{"formula": "monoclinic aluminium monoselenide", "sg": "C2/m, monoclinic", "case": "two-dimensional crystal, 2-layer", "xc": "HSE06@PBE", "conduction band minimum below the vacuum level [eV]": 3.23}
{"formula": "orthorhombic bismuth triselenide", "sg": "Pnma, orthorhombic", "case": "(100) surface, 11.7 Å thick film", "experiment": "bulk Bi2Se3 (R-3m): band gap 0.3 eV (298 K)", "xc": "HSE06@PBE", "computed direct band gap [eV]": 1.555}